Calculated properties

LaPdBi (No. 194) / r2SCAN+rVV10 / formation energy from the elements -1.03 eV atom⁻¹
Ca4ScGa5 (No. 123) / r2SCAN / formation energy from the elements -0.51 eV atom⁻¹
CuFe2Cl8 (No. 12) / r2SCAN+U+rVV10 / formation energy from the elements -0.88 eV atom⁻¹
Er2FeGa8 (P4/mmm) / r2SCAN / formation energy from the elements -0.44 eV atom⁻¹
Ag3SiI2F6 (No. 12) / r2SCAN / formation energy from the elements -1.86 eV atom⁻¹
Ti2ZnGa (No. 123) / r2SCAN / formation energy from the elements -0.39 eV atom⁻¹
Ba7Ca5 (No. 12) / r2SCAN / formation energy from the elements 0.03 eV atom⁻¹
NiPt3Al (Cmcm) / r2SCAN / formation energy from the elements -0.60 eV atom⁻¹
WMoRhPt (Pmmm) / r2SCAN / formation energy from the elements -0.23 eV atom⁻¹
Mg3Ag4In (P4/mmm) / r2SCAN / formation energy from the elements -0.19 eV atom⁻¹
C12H16Cu3N16O2 (No. 12) / r2SCAN+rVV10 / formation energy from the elements 0.00 eV atom⁻¹
MnPt6Cu5 (No. 10) / r2SCAN / formation energy from the elements -0.27 eV atom⁻¹
Y5Cu4Ag (P4/mmm) / r2SCAN / formation energy from the elements -0.24 eV atom⁻¹
FrLiMnSe2 (No. 119) / r2SCAN+rVV10 / formation energy from the elements -1.32 eV atom⁻¹
Ta4MoRh (No. 123) / r2SCAN / formation energy from the elements -0.28 eV atom⁻¹
CrNb2Se4 (No. 12) / r2SCAN / formation energy from the elements -0.95 eV atom⁻¹
Ti3Zn5 (No. 65) / r2SCAN / formation energy from the elements -0.20 eV atom⁻¹
Y3Fe2CoNi6 (No. 166) / r2SCAN / formation energy from the elements -0.25 eV atom⁻¹
Sc4Pt2Sn (No. 194) / r2SCAN / formation energy from the elements -0.98 eV atom⁻¹
K2Cu2PaS4 (No. 12) / r2SCAN / formation energy from the elements -1.33 eV atom⁻¹
In2TiF8 (No. 12) / r2SCAN+U+rVV10 / formation energy from the elements -2.92 eV atom⁻¹
NbRuPdPt (No. 47) / r2SCAN / formation energy from the elements -0.44 eV atom⁻¹
K4Er(P3O9)2Cl·3H2O (No. 176) / r2SCAN / formation energy from the elements -2.22 eV atom⁻¹
FeRh12Ir3 (No. 123) / r2SCAN / formation energy from the elements -0.03 eV atom⁻¹